DFT results

formula, space group, system, functional, remark, result, measured
trigonal IrLiTe2, P-3m1, +2.25% shear strain between [11-20] and [1-100], DFT-LDA, -, elastic strain energy 1.650 meV/atom; shear stress τ 1.111 GPa, -
monoclinic Pd4Si3Ge, Pm, -, SevenNet-0 (machine-learned potential), doubtful: it relaxed to a cell whose proportions differ from the given one's by over 8%, G_Hill 26.89 GPa; VRH Young's modulus 75.49 GPa; Poisson's ratio (Hill) 0.404; longitudinal acoustic velocity (polycrystalline average) 4.587 km s⁻¹; transverse sound velocity vt of the polycrystalline aggregate 1.844 km s⁻¹; θD from elastic constants 250.5 K, -
orthorhombic PtSi, Pnma, +1% uniaxial strain along [001], r2SCAN+SOC, -, computed band gap Eg 0.00 eV, "unstrained PtSi (B31, Pnma): band gap = 0 eV (a metal, no gap)"
rock-salt silver chloride, -, -0.8% uniaxial strain along [111], DFT (PBEsol), -, elastic strain energy 0.054 meV/atom; uniaxial normal stress (compression negative) -0.106 GPa, -
tetragonal GaCr2, I4/mmm, -, DFT (r2SCAN), -, min. optical phonon freq. at Γ (imag. as negative) 217.6 cm⁻¹, -
Pb4GeSe2Te3, R3m, -, hybrid DFT (HSE06), -, computed lowest direct band-gap energy E_dir 0.844 eV, -
hexagonal AlInPd2, P63/mmc, -, MACE-MPA-0 (machine-learned potential), -, heat of formation -0.64 eV/atom, -
LiY4Zn2Al, R-3m, -, DFT (PBEsol), without LO-TO splitting, maximum zone-center phonon frequency (no LO-TO splitting) 319 cm⁻¹, -